First-principles data

crystal, symmetry, theory, remark, "E_mix (ref. Y₂SbTe and Y₂SbSe, both P4/mmm) [meV per atom]"
Y₆Sb₃Te₂Se, C2/m, LAK, doubtful: it includes the strain energy of another functional's geometry, -2.832